Computed values

[PBEsol+DMFT] hexagonal Nb2Fe3Co (space group P63/mmc), at 4 GPa: calculated E_g = 0.00 eV
[GAM] tetragonal Rh5CuGa4 (space group P4/mmm): DOS near E_F (about ±0.2 eV) = 0.323 states/eV per atom
[PET-OMat-S (machine-learned potential)] hexagonal Y3Au2Pd3 (space group P-62m): average volume per atom = 21.4 Å³/atom
[PBEsol] cubic SnZn3 (space group Pm-3m): mass density = 7.501 g cm⁻³, average nearest-neighbour interatomic distance = 2.910 Å, cell length a = 4.115 Å, average nearest-neighbor distance at the 12-coordinate Zn site = 2.910 Å
[HSE06] monoclinic Sr2GaSiAs (space group P21/m): calculated E_g = 0.37 eV
[SG4] trigonal Sr2SH2 (space group P-3m1): elastic stiffness constant C13 = 28.24 GPa, elastic stiffness constant C33 = 79.91 GPa, elastic stiffness constant C44 = 31.33 GPa, optical transition energy (median) = 6.321 eV, Poisson's ratio (Hill) = 0.235, longitudinal sound velocity v_l (polycrystalline) = 4.895 km/s
[PET-OMat-S (machine-learned potential)] tetragonal PtPd2Cu9 (space group P4/mmm), -2% uniaxial deformation along [100]: average volume per atom = 12.8 Å³/atom
[r2SCAN] tetragonal TaO2 (space group I41/a), applied [110]–[001] shear of +4.5% (remark: without LO-TO splitting): highest-frequency Γ mode without LO–TO splitting = 794 1/cm
[HSE06@PBE] rhombohedral ZnHfS3 (space group R-3), at 6 GPa: calculated E_g = 2.05 eV
[TPSS] CsKCa2As2 (space group P4mm): optical transition energy (median) = 3.802 eV
[HSEsol] tetragonal CuAl8 (space group I4/mmm), +2% equibiaxial strain in (001): calculated E_g = 0.00 eV
[MS2] tetragonal YbScRh2Te2 (space group P-4m2), +0.5% equibiaxial strain in (001): DOS near E_F (about ±0.2 eV) = 0.564 states/eV per atom